the reaction cyclo[CH(SiH3)CHCHCHCH]* → cyclo[CH(SiH2)CHCHCHCH]* + H* on Si-terminated hexagonal MoSi2(10-11) was studied in optB88-vdW//rev-vdW-DF2 (remark: the same calculation in rev-vdW-DF2 missed its lab check; the saddle is mainly another motion than the bond's breaking), where its activation barrier from the adsorbed reactant equals 0.69 eV and its energy of the transition state relative to the gas-phase reactant equals -0.52 eV.
Within HSE06 on r2SCAN+rVV10 geometries, Nd-substituted wurtzite AlN (25% cation-site substitution) (no applied stress, one quasirandom Al₃₆Nd₁₂N₄₈ supercell, lowest-energy route found for polarity inversion of 48 f.u., path unconstrained) (remark: not checked against measurements) is found to have a switching barrier of 50.3 meV per formula unit.
Within HISS, Nb on Hf's site next to a vacancy of O in monoclinic HfO2 [P21/c] (on the O site with 4 Hf neighbours at a mean 2.20 Å, net spin 1 μB at charge 0 and 2 μB at charge -1) (remark: such values missed their lab check) is found to have a vertical emission energy if radiative (electron capture at charge 0) of 0.57 eV and a vertical photoionization energy (electron release from charge -1) of 2.26 eV.
An O atom (bonded to 3 In and 1 Ga; 3.60 Å from the defect) at an O vacancy (charge +2; the missing O was bonded to 3 In and 1 Zn; nearest metals Zn at 2.1 Å, In at 2.4 Å, In at 2.7 Å, In at 2.8 Å and Ga at 3.2 Å) in amorphous multicomponent oxide with In, Ga and Zn cations in a mole ratio of 4:1:1 was studied in DFT-r2SCAN (remark: not checked against measurements; a learned potential made the glass; includes a lasting rearrangement of the glass; without the cell's charged background, about 0.2 eV higher per unit of positive charge; with the core hole its sign may differ), where its initial-state O 1s binding-energy shift (relative to its element's mean in the defect-free film) equals 0.13 eV and its initial-state O 1s binding-energy shift (relative to the same atom without the defect) equals -0.07 eV.
monoclinic (P21/c) HfO2 with Be on 3.12% of the cation sites and compensating vacancies on 1.56% of the O sites (clamped to the polar phase's (111) plane at 0% biaxial strain, in its own lowest orientation, one quasi-random Hf31BeO63 cell) was studied in r2SCAN+rVV10 (remark: not checked against measurements; the monoclinic phase is strongly distorted), where its calculated band gap (counting any defect levels) equals 4.52 eV.
An O atom (bonded to 2 Si at 1.63 to 1.67 Å with an angle of 130°; 3.3 Å from the defect's centre; 1.1 Å into the amorphous SiO2 from the Si/SiO2 interface at the channel's lower face) at a Si dangling bond (backed by three Si) (charge 0; spin moment 1 μB; 0.6 Å into the Si from the Si/SiO2 interface at the channel's lower face) in a stack of HfO2/SiO2 on Si(001) (model 2) was studied in PBEsol ΔSCF on HSE06 geometries (remark: atoms' shifts narrowly missed their lab check; one small model of the interface; the mean of any spin-split line), where its core-level O 1s binding-energy shift (relative to the mean line inside the amorphous SiO2 on the channel's upper face without the defect) equals -1.01 eV.
The reaction SiH2Cl2(g) → SiHCl2* + H* (dissociative adsorption) at the two atoms of one dimer (bare Si and bare Si) on adsorbate-free 2×1-reconstructed Si(001) surface in a 4-dimer simulation cell (A = 1.18 nm² per surface cell) was studied in r2SCAN+rVV10, where its length of the new Si-Si bond in the product equals 2.33 Å and its length of the new H-Si bond in the product equals 1.49 Å.
Within PBEsol + Boltzmann transport with a constant relaxation time, 1T-CoTe₂ (relaxed using the r2SCAN functional) (remark: the same calculation in r2SCAN missed its lab check on Hall coefficients for a constant mean free path; without dispersion, so weakly bound layers or chains may lie too far apart; so anisotropic that a polycrystal's value can lie far from the mean) is found to have an ordinary weak-field Hall coefficient at 295 K (negative if electron-like) (field along a) of 1.68 ×10⁻¹⁰ m³/C, an ordinary weak-field Hall coefficient at 295 K (negative if electron-like) (field along c) of 2.31 ×10⁻¹⁰ m³/C and an ordinary weak-field Hall coefficient at 295 K (negative if electron-like) (averaged over directions) of 1.89 ×10⁻¹⁰ m³/C.
Ti(NMe2)4 adsorbed on bare anatase TiO2(101) (coverage 0.52 per nm², reacted: split into TiC6H18N3 (on O and Ti) and C2H6N (on Ti), 1 Ti-N bond opened) was studied in r2SCAN+rVV10 (remark: not checked against measurements; other products may be lower), where its reactive adsorption energy from the gas (negative if exothermic) equals -2.43 eV.
Within HSE06 on r2SCAN+rVV10 geometries, cubic zinc-blende AlN with 20.8% of the cations substituted by Sc (0 GPa, Al₃₈Sc₁₀N₄₈ quasirandom supercell, single configuration) (remark: this method missed its lab check) is found to have a calculated band gap (counting any defect levels) of 4.22 eV.
Within r2SCAN-D4//ωB97X-D3(BJ), the vapor-phase elimination of atomic F from POF to give PO (remark: not checked against measurements) is found to have a bond dissociation energy at 0 K of 5.57 eV.
Within DFT-r2SCAN, bulk SiGe (F-43m) in which 0.926% of the silicon sites are occupied by antimony (impurity density 2.2×10²⁰ cm⁻³) (ordered alloy, neutral dopants in a periodic supercell, undoped r2SCAN lattice parameters, -43m site symmetry) (remark: not checked against measurements) is found to have a mean nearest-neighbor distance of Sb of 2.616 Å, a displacement of Sb from the lattice site of 0.00 Å and a mean nearest-neighbor distance of the replaced atom in the undoped host of 2.402 Å.
Within HSE06 ΔSCF, an O atom (bonded to 3 Al at 1.75 to 2.02 Å; 2.8 Å from the defect's centre; 3.1 Å into the amorphous Al2O3 from the interface) at an O vacancy (charge 0; 2.0 Å into the amorphous Al2O3 from the interface) in a stack of a-Al₂O₃/a-InGaZnO₄ stack (remark: atoms' shifts narrowly missed their lab check; one small model of the interface; includes a wider rearrangement of the stack; the band offset between the layers probably has the wrong sign; not converged with the cell's size) is found to have a core-level O 1s binding-energy shift (relative to the mean line inside the amorphous InGaZnO4 without the defect) of 0.51 eV.
Within rev-vdW-DF2, atomic F adsorbed on Si-terminated IrSi(011) (axes b < a < c) precovered with 5.7 F per nm² (in-plane cell area 1.57 nm²) (remark: the surface itself rearranges; an adsorbed state may be short-lived) is found to have a shortest bond from adsorbate F to surface Si of 1.61 Å.
A Ni_B center in h-BN was studied in DD-RSH-CAM (remark: less sure for a partly filled d or f shell; this method missed its lab check), where its transition level above valence band (+1/0) equals 1.29 eV, its transition level below conduction band (+1/0) equals 5.44 eV, its transition level above valence band (0/-1) equals 2.85 eV and its transition level below conduction band (0/-1) equals 3.88 eV.
Within ωB97M-V/SMD//B3LYP-D4, Si–Si backbond rupture by HF in an aqueous medium at a Si(100) site modeled as SiH₂-Si on an edge of a Si10 cage with H termination (1 M etchant, +3 explicit H2O, direct reaction, no adduct formed) (remark: this method missed its lab check; the change with temperature is unreliable) is found to have a Gibbs energy barrier at 80 °C (largest rise from the reactants or any minimum reached first) of 117.7 kJ/mol and a log10 of the Eyring rate per bond in s⁻¹ (80 °C, 1 mol/L of etchant) of -4.5.
Ru_Mo at the 1/2⟨111⟩ edge dislocation in Mo [Im3̄m] (b = 1/2⟨111⟩, line direction ⟨112⟩, slip plane (110), defect spacing of 7.7 Å along the line) was studied in DFT-PBEsol (remark: the same calculation in r2SCAN missed its lab check in other metals), where its binding energy to the dislocation (positive if they attract) equals 0.90 eV.
Within rev-vdW-DF2 on r2SCAN+rVV10 geometries, one H2O molecule in low-density amorphous form of SiO₂ (diffusion bottleneck in a single cell, its center 3.04 Å from the closest atom of the guest-free glass, closest contact d(H–O) = 2.51 Å) (remark: not checked against measurements; the glass is a bond-switching model; one of the path's saddles is unconfirmed, so the barrier may be too low; a lower path may be missing) is found to have a barrier to permeation (highest point of the easiest path through the glass, relative to the free gas) of -0.26 eV and a barrier to diffusion (highest point of the easiest path through the glass, relative to the lowest site) of 0.24 eV.
the polar o-phase of Hf₀.₅Zr₀.₅O₂ (Pca2₁) ((001) film, in-plane biaxial strain -1%, a single quasi-random Hf₁₆Zr₁₆O₆₄ configuration, best (lowest) unconstrained path found for reversing P in 32 f.u.) was studied in DFT-r2SCAN (remark: not checked against measurements), where its switching barrier equals 33.3 meV per formula unit.
An Arᵢ center in alpha-Al₂O₃ was studied in DFT-r2SCAN, where its distance from the Ar atom to its nearest neighbour, Al (charge +3) equals 2.12 Å, its distance from the Ar atom to its nearest neighbour, O (charge 0) equals 2.16 Å and its distance from the Ar atom to its nearest neighbour, Al (charge -2) equals 2.01 Å.
Within optB88-vdW//rev-vdW-DF2, the reaction Al(N(CH3)2)2(Me-amd)* → Al(N(CH3)2)(Me-amd)* + N(CH3)2* on Al/Co-terminated CoAl(110) (Me-amd: N,N'-dimethylacetamidinate) (remark: the same calculation in rev-vdW-DF2 missed its lab check; the program warned about an electronic state; a lower path, on which other bonds change too, may exist) is found to have an activation barrier from the adsorbed reactant of 0.77 eV and an energy of the transition state relative to the gas-phase reactant of -1.49 eV.
An In atom (with a share of the trapped electrons; neighbours O at 2.07, 2.12 and 2.23 Å; nearest metal Ga at 2.67 Å; 1.41 Å from the defect) at an O vacancy (charge 0; the missing O was bonded to 1 In, 1 Ga and 1 Zn; nearest metals In at 1.4 Å, Ga at 1.4 Å, Zn at 2.6 Å, Zn at 3.4 Å and Zn at 3.5 Å) in underdense amorphous InGaZnO₄ of density 5.24 g/cm³ was studied in HSE06 ΔSCF on r2SCAN geometries (remark: not checked against measurements; a learned potential made the glass), where its core-level In 3d binding-energy shift (relative to its element's mean in the defect-free film) equals 0.05 eV.
Within DFT-HSE06, an O vacancy with added N near the interface of amorphous Al2O3 on amorphous InGaZn4O7 (0.4 Å into the amorphous Al2O3 from interface 2) (remark: one site in one model; a nearby site is lower; a lower state of another sort isn't counted; includes a wider rearrangement of the stack; an unsure charge correction; a lower structure may be missing; not checked against measurements) is found to have a passivation reaction energy (negative if exothermic) exchanging atoms with N2 molecules (Fermi level at mid-gap of amorphous InGaZn4O7) of 3.11 eV and a passivation reaction energy (negative if exothermic) from NH3, releasing 3/2 H2 (Fermi level at mid-gap of amorphous InGaZn4O7) of 4.22 eV.
A Br atom (bonded to 3 Cu of the surface) of reacted BBr3 (split into BBr2 (on Cu) and Br (on Cu)) on clean Cu(111) (surface coverage 1.14 nm⁻²) was studied in RPBE ΔSCF on r2SCAN+rVV10 geometries (remark: its lab check passed, but had no case like this; other products may be lower), where its core-level Br 3d5/2 binding energy (from the Fermi level, calibrated to one measured line) equals 68.78 eV.
The etch step *RuO2 + *Cl → RuO2Cl(g) (the Ru is an adatom, and takes Cl from the terrace) on Ru(0001) with a terrace Cl coverage of 4.0 nm⁻² (surface area of 1.01 nm² per cell) was studied in r2SCAN+rVV10 (remark: not checked against measurements; a higher saddle may lie on the way; the open-shell product is less sure), where its overall barrier (largest rise from any state to a later one, desorption included) equals 5.36 eV.
Within r2SCAN-D4//PBE0-D3(BJ), the gas-phase reaction Ti(OH)3 → Ti(OH)2 + OH (remark: not checked against measurements) is found to have a bond dissociation enthalpy at 298 K of 496.4 kJ/mol.
Within harmonic transition-state theory on r2SCAN+rVV10//rev-vdW-DF2, the surface reaction Si₃H₈_ads + I_ads → SiH₃SiH₂SiH₂_ads + HI_ads on Si-terminated NbSi₂(101̄2) (remark: the same calculation in rev-vdW-DF2 missed its lab check on barriers; no saddle was found on the path) is found to have a log10 of the forward rate constant in s⁻¹ (200 °C, per site at unit coverages) of -2.1, a log10 of the forward rate constant in s⁻¹ (300 °C, per site at unit coverages) of 1.0, a log10 of the forward rate constant in s⁻¹ (400 °C, per site at unit coverages) of 3.1 and a log10 of the backward rate constant in s⁻¹ (300 °C, per site at unit coverages) of 9.9.
the ethylenediamine-assisted Si–O hydrolysis step in the aqueous etching of SiO₂ (modeled by the Si(OSiH₃)F₂-OSiH₃ cluster) (explicit solvation by 3 further H2O, 1 mol dm⁻³ etchant, by an associative mechanism) was studied in ωB97M-V/C-PCM//B3LYP-D4 (remark: this method missed its lab check), where its Gibbs energy barrier at 25 °C (largest rise from the reactants or any minimum reached first) equals 52.6 kJ/mol and its log10 of the Eyring rate per bond in s⁻¹ (25 °C, 1 mol/L of etchant) equals 3.6.
Cd on Al's site at the intrinsic stacking fault on (111) in AlSb [F-43m] (charge -1, relative to its site in the bulk on the polar fault's lower-energy side) was studied in PBEsol on rescaled r2SCAN geometries (VASP) (remark: not checked against measurements; uncertain by about 0.005 eV from the potential step across the fault), where its site energy (0.5 Å from the fault's middle towards the cation face, in hexagonal stacking) equals -0.007 eV and its site energy (3.1 Å from the fault's middle towards the anion face, in hexagonal stacking) equals -0.011 eV.
the reactant complex of the gas-phase protolysis MoCl5 + (CH3)3CNH2 → Mo((CH3)3CNH)Cl4 + HCl (doublet) was studied in ωB97M-V//ωB97X-D3(BJ) (remark: not checked against measurements), where its enthalpy at 298 K relative to the separated reactants equals -114.1 kJ/mol.
Tetrakis(dimethylamido)molybdenum adsorbed on a full inhibitor layer of acetic acid (bound by AcOH → C2H3O2* + ½ H2; 7.4 per nm²), less one molecule per cell, on bare W(110) (1.48 nm² cell, gas at 10 Pa) was studied in transition-state theory on rev-vdW-DF2//r2SCAN+rVV10 (remark: not checked against measurements; with estimated vibrations), where its log10 of the equilibrium fractional coverage by the intact molecule, ignoring reactions (250 °C) equals -11.9.
an N vacancy near the interface of Al2O3 on Al0.25Ga0.75N(0001) (4.0 Å into the Al0.25Ga0.75N from interface 1, the Ga face, (0001), of Al0.25Ga0.75N against Al2O3, at a site bonded to 2 Al + 2 Ga) was studied in TASK (remark: one site in one model; a metastable level in HSE06; the same calculation in HSE06 missed its lab check), where its transition level above valence band of Al0.25Ga0.75N (+3/+2) equals 0.07 eV.